Within PBEsol, Ag at the coincidence-site interface formed by Ru(0001) and 3C-SiC(111) with Si termination (solute coverage 1 atom per 0.76 nm², 4:3 coincidence cell, 30° rotation, SiC strained 1.4% and 1.4%) (remark: not checked against measurements; an idealized interface, with no sites tried inside the SiC) is found to have an impurity segregation energy from substitutional solution in bulk ruthenium, energetically most favourable site (negative if bound) of -1.07 eV. V at the [1-100](11-22) STGB in hcp Ru (tilt axis [1-100], boundary plane (11-22)) (substitutional at the most open Ru site, one solute per 0.95 nm²) was studied in r2SCAN (remark: this method missed its lab check), where its segregation energy ΔE_seg from a bulk Ru substitutional site (negative if bound) equals -0.09 eV. Within r2SCAN, Nb at the coincidence interface of Ru(0001) with O-terminated α-quartz SiO2(0001) (substituting on the most open Ru site, one solute atom per 0.82 nm², matched at 13:4 surface cells, rotated by 13.9°, SiO2 strained by -0.9% and -0.9%) (remark: not checked against measurements; an idealized interface, with no sites tried inside the SiO2; may depend strongly on the coverage) is found to have a segregation energy ΔE_seg from a bulk Ru substitutional site (negative if bound) of -2.36 eV. Mg at the coincidence interface of Ru(0001) with bcc Ta(110) (0.76 nm² of interface per solute atom, supercell with 6:5 surface cells, rotation angle 19.5°, in-plane strains in Ta of 0.2% and -1.8%) was studied in RPBE (remark: not checked against measurements; an idealized interface, with no sites tried inside the Ta), where its impurity segregation energy from substitutional solution in bulk ruthenium, energetically most favourable site (negative if bound) equals -0.33 eV. Within r2SCAN, S at the coincidence interface of Ru(0001) with TiN(001) (substituting on the most compressed Ru site, one solute atom per 1.01 nm², matched at 16:11 surface cells, rotated by 4.3°, TiN strained by 3.1% and -0.2%) (remark: not checked against measurements; an idealized interface, with no sites tried inside the TiN) is found to have a segregation energy ΔE_seg from a bulk Ru substitutional site (negative if bound) of -1.10 eV.